Calculated properties

## H_i near the o-Hf<sub>0.5</sub>Zr<sub>0.5</sub>O<sub>2</sub>(100)/a-SiO<sub>2</sub> interface, site in a-SiO<sub>2</sub> at 1.8 Å from interface no. 1, bound to 1 O in the +1 state and to 1 Si in the -1 state
TASK results
remark: one site in one model; its depth differs with its charge; the same calculation in HSE06 missed its lab check
trap level E<sub>t</sub>(+1/-1) referenced to E<sub>V</sub> of orthorhombic Hf<sub>0.5</sub>Zr<sub>0.5</sub>O<sub>2</sub>: 3.44 eV

## amorphous In-Ga-Zn oxide (In:Ga:Zn = 3:2:1), Zn atom (bonded to 4 O; 3.76 Å from the defect) at an O vacancy holding one H (charge +1; as H on metal; the missing O was bonded to 1 In, 1 Ga and 1 Zn; nearest metals Ga at 1.8 Å, Zn at 1.9 Å, In at 2.3 Å, Ga at 3.2 Å and Ga at 3.5 Å)
HSE06 on r2SCAN geometries results
remark: such values missed their lab check; a learned potential made the glass
C_Q (e²qQ/h) of ⁶⁷Zn: -21.3 MHz

## a-InGaO (In:Ga = 1:5), O atom (neighbours Ga at 1.84 Å (which has 4 O), Ga at 1.89 Å (4 O), In at 2.20 Å (5 O); 2.44 Å from the defect) at an O vacancy (charge +2; the missing O was bonded to 3 Ga; nearest metals Ga at 2.1 Å, Ga at 2.6 Å, Ga at 2.7 Å, Ga at 3.1 Å and Ga at 3.4 Å), broadened by 1 eV, energy scale aligned to the experimental peak of ZnO
LAK with a full core hole on r2SCAN geometries results
remark: such values missed their lab check; a learned potential made the glass; includes a lasting rearrangement of the glass
O K-edge absorption threshold (taken at a cross-section of 0.25 Mb): 532.49 eV
O K-edge XAS centroid (528–548 eV): 538.40 eV
energy position of peak 1 of 3 in the O K-edge X-ray absorption near-edge structure: 533.9 eV
O K-edge absorption peak energy (2nd of 3 peaks): 536.5 eV
energy of the 3rd of 3 absorption maxima at the oxygen K edge: 546.9 eV

## bare Si(100), with buckled dimers (p(2×2)), C atom (bonded to 3 H and C; one of 6 alike) of intact adsorbed SiH2(NHtBu)2, coverage 0.42 per nm²
r2SCAN+rVV10 results
remark: at best metastable, as a reacted form is lower
d<sub>min</sub>(C–H): 1.09 angstrom
max. C-H bond distance: 1.10 angstrom
bonded C–C distance: 1.53 angstrom
perpendicular height above the outermost heavy atom of the adsorbate-free substrate: 2.2 angstrom

## (111) facet of In<sub>2</sub>O<sub>3</sub> in the bixbyite structure, hydroxylated to 3.4 bridging OH per nm², C atom (in C12H33HfN4; bonded to 2 H, N and C; C-N 1.46 Å, C-C 1.52 Å; one of 2 alike) of reacted Hf(NEtMe)4 (turned into C12H33HfN4 (with H from the slab, on O)), coverage = 0.56/nm2
HSE06 ΔSCF on r2SCAN+rVV10 geometries results
remark: its lab check passed, but had no case like this; other products may be lower
binding energy E<sub>b</sub> of the carbon 1s level with respect to the vacuum level of the surface without adsorbates (calibrated to one measured line): 290.00 eV

## aqueous cleavage of the Sn-O bond of Sn(OH)3-OSn(OH)2CH3 (a cluster model of a tin-oxo resist) by H2O2 (keeping its O-O bond), with 3 extra explicit water molecules and 1 M etchant, route where the new group first attaches to the metal
ωB97M-V/C-PCM//B3LYP-D4 results
remark: this method missed its lab check; in ωB97M-V/SMD it lies below a neighboring minimum, so is no barrier from that side; includes the metal's uptake of water; the metal may hold too few waters; forms with a further bridge, which can be much lower, were left out
Gibbs free energy change from the isolated reactants to the second transition state (hydrogen transfer) at 25 °C: -56.1 kJ mol⁻¹

## perovskite BaTiO3 with 1 Bi for Ba and 1 Sc for Ti in 8 formula units, one quasi-random cell, stress-free, space group R3m
r2SCAN+rVV10 results
remark: not checked against measurements
Bi-site ECoN: 4.1
largest bismuth shift from the ideal position: 0.58 angstrom
average length of the bonds to titanium: 1.937 angstrom
minimum bond length around Ti: 1.849 angstrom
Ti-site ECoN: 5
largest titanium shift from the ideal position: 0.25 angstrom

## transition state of the gas-phase protolysis Cu(dmap)2 + N2H4 → Cu(NH2NH)(dmap) + Hdmap, doublet path; Hdmap: 1-dimethylamino-2-propanol, dmap: 1-dimethylamino-2-propoxide
ωB97X-D3(BJ) results
interatomic distance R(H-O) of the incipient bond: 1.29 angstrom
Mayer bond order of the developing hydrogen–oxygen bond: 0.45

## the intermediate in the aqueous oxidation of the Si-Si bond of SiH(OSiH3)(SiH3)-SiH3 (a cluster model of silicon's native oxide) by H2O2 with NH3, 3 further explicit waters, etchant at 1 mol/L, its parts already together, multistep oxidation; at this point: adduct
ωB97M-V/SMD//B3LYP-D4 results
WBI of the Si–Si bond to the leaving group: 0.95
intrinsic atomic orbital (IAO) charge on the Si center: 0.68 e
IAO charge q(Si) of the leaving atom: 0.33 e

## transition state of the gas-phase reaction CoCp(CO)2 + SiF(OSiH3)3 → CoF(CO)2 + Si(OSiH3)3(cyclo[CHCHCHCHCH]), singlet path, step 1 of 2; second reactant: a molecular model of a fluoride; surface modeled: silica
ωB97X-D3(BJ) results
remark: another of the model's groups binds in the highest saddle, which may lie too low
absolute value of the imaginary frequency: 43 cm^-1
Hirshfeld partial charge summed over the first reactant's atoms: 0.46 e

## GeSe<sub>2</sub> in the amorphous state, reaction Ge-Se + HBr → Ge-Br + H-Se of one molecule with one Ge-Se bond, at the bond with the lowest TS energy found
r2SCAN on r2SCAN+rVV10 geometries results
remark: barely checked against measurements; a learned potential made the glass; probably about 0.2 eV too low, to judge by coupled cluster on molecules
energy barrier relative to the most stable pre-reaction complex at the bond: 0.62 eV

## the product complex of the gas-phase protolysis Rh(C2H4)2(acac) + HI → Rh(C2H4)2I + Hacac, singlet; Hacac: acetylacetone (enol), acac: acetylacetonate
ωB97X-D3(BJ) results
entropy relative to the separated reactants at 298 K and 1 bar: -130.5 J/(mol K)
Hirshfeld partial charge summed over the first reactant's atoms: 0.21 e

## ZrB2 (space group P6/mmm), Be on B's site
optB86b-vdW on r2SCAN geometries results
remark: not checked against measurements; may not be converged with the cell's size
Be impurity formation energy, referenced to bulk Be and bulk B: 0.89 eV

## gaseous Ru(cod)(CO)2, name: dicarbonyl(1,5-cyclooctadiene)ruthenium
binary-encounter-Bethe (BEB) theory on G0W0 levels//ωB97X-D3(BJ) results
remark: not checked against measurements
total electron ionization cross section at 8 eV: 0.188 Å²
total electron ionization cross section at 10 eV: 1.41 Å²
total electron ionization cross section at 12 eV: 3.15 Å²
total electron ionization cross section at 15 eV: 6.62 Å²
total electron ionization cross section at 20 eV: 13.9 Å²
total electron ionization cross section at 30 eV: 24.5 Å²

## HfO<sub>2</sub>(001) (monoclinic, hydroxylated, bridging OH at 7.6 nm⁻²), surface O atom (bonded to 2 Hf, and to Al of the adsorbate; 0.6 Å below the adsorbate-free surface's top heavy atom) beside the adsorbed product of the step O-H* + AlCl3 → O-AlCl2* + HCl, coverage = 0.95/nm2
r2SCAN ΔSCF on r2SCAN+rVV10 geometries results
remark: its lab check passed, but had no case like this; the product may have lower forms
binding energy E<sub>b</sub> of the oxygen 1s level with respect to the vacuum level of the surface without adsorbates (calibrated to one measured line): 535.30 eV
O 1s binding energy shift relative to the substrate peak: 0.00 eV
initial-state component of the O 1s binding energy shift with respect to the substrate line: -0.38 eV
core-hole screening contribution to the O 1s BE shift relative to the substrate signal: 0.38 eV

## VC (space group Fm-3m), in tension along [111], other stresses relaxed
DFT (r2SCAN) results
remark: run without spin, though a magnetic state lies lower at the highest stress
volume change at 1% tensile strain: 0.5 %
volume change at 2.5% tensile strain: 1.4 %
volume change at 5% tensile strain: 2.8 %
volume change at 7.5% tensile strain: 4.3 %

## cubic gallium arsenide, gallium-gallium pair (Ga<sub>As</sub>–Ga<sub>As</sub>), charge +1, spin 1/2, about Cs symmetry, nucleus: Ga with 5 Ga at 2.38 to 2.91 Å, part of the defect, 2.91 Å from the atom with the most spin
DD-PBE0 on HSE06 geometries results
remark: the ground state is unsure
∫(ρ↑ − ρ↓) dV over the atom's Voronoi cell: -0.007 electrons

## baddeleyite (zirconia), yttrium-germanium pair (Y<sub>Zr</sub>–Ge<sub>Zr</sub>), charge 0, spin 1/2, about C1 symmetry, nucleus: Zr with 7 O at 2.07 to 2.21 Å, 2.18 Å from the atom with the most spin
hybrid DFT (HSE06) results
remark: a lower, rearranged state exists
quadrupole interaction constant eQV_zz/h for zirconium-91: -26.3 MHz
quadrupole asymmetry parameter: 0.55
∫(ρ↑ − ρ↓) dV over the atom's Voronoi cell: -0.006 electrons
integrated s spin density inside the atomic PAW sphere: -0.001 electrons
N<sub>d</sub>↑ − N<sub>d</sub>↓ in the atom's PAW sphere: -0.004 electrons

## niobium diboride (space group P6/mmm), titanium diffusing by the vacancy mechanism, substitutional on the Nb site, paired with V_Nb
DFT (r2SCAN) results
remark: not checked against measurements; the ideal crystal is unstable in this method
solute–vacancy binding energy (positive = attractive): 0.00 eV

## gaseous Ge(vinyl), name: vinylgermanium
binary-encounter-Bethe (BEB) theory on G0W0 levels//ωB97X-D3(BJ) results
remark: not checked against measurements
total electron ionization cross section at 8 eV: 0.257 Å²
total electron ionization cross section at 10 eV: 0.817 Å²
total electron ionization cross section at 12 eV: 1.75 Å²
total electron ionization cross section at 15 eV: 3.11 Å²
total electron ionization cross section at 20 eV: 5.27 Å²
total electron ionization cross section at 30 eV: 7.99 Å²

## protolytic elimination of CH<sub>3</sub>OH from SiH(OCH<sub>3</sub>)<sub>3</sub> + H<sub>2</sub> to form SiH<sub>2</sub>(OCH<sub>3</sub>)<sub>2</sub> in the gas phase
PBE0-D3(BJ)//ωB97X-D3(BJ) results
molar reaction enthalpy Δ<sub>r</sub>H at T = 298 K: 103.7 kJ mol⁻¹

## hexagonal lanthanum oxide, germanium-aluminum pair (Ge<sub>La</sub>–Al<sub>La</sub>), charge -1, C1 but nearly Cs symmetry, local vibrational mode: the 2nd highest of 4, mainly a stretch of O-Al
DFT (r2SCAN) results
remark: its lab check passed, but had no case like this
ν<sub>harm</sub>: 665 cm^-1
harmonic vibrational frequency with ¹⁸O substituted for ¹⁶O at an O site 1.79 Å from the defect Al atom: 647 cm^-1

## aqueous oxidation of the Si-C bond of Si(OH)<sub>2</sub>F-CH<sub>3</sub> (a cluster model of a low-k organosilicate) by HO<sub>2</sub>⁻, microsolvated by 3 additional H2O, c(etchant) = 1 mol/L, oxidation in multiple steps
ωB97M-V/SMD//B3LYP-D4 results
remark: this method missed its lab check; probably too high, as this functional overestimates saddles with a long O-O bond
electronic energy of the second transition state relative to the separated reactants, C-O forms, Si-C breaks, O-O breaks and H transfer: 45.2 kJ mol⁻¹

## SiO2 on Si(001) (model 3), Si atom (bonded to 3 O at 1.63 to 1.64 Å and 1 Si at 2.32 Å; bonded to the added O; 0.3 Å into the Si from the interface) at a regular Si-Si bond with added O (charge 0; 1.5 Å into the Si from the interface) in a stack
r2SCAN ΔSCF on HSE06 geometries results
remark: atoms' shifts narrowly missed their lab check; one small model of the interface; the frozen core made Si's shifts 12% too large in test molecules
Si 2p core-level shift relative to the same atom in the defect-free structure: 1.01 eV